crystal; symmetry; functional; energy above hull (E_hull) [meV per atom]; cohesive energy of the solid [eV per atom]; crystallographic density Dx [g/cc]; DFT+SOC formation energy [eV per atom]
Rb2Tl2Se2S; C2/m; r²SCAN+rVV10; 59; 2.92; 5.33; -0.782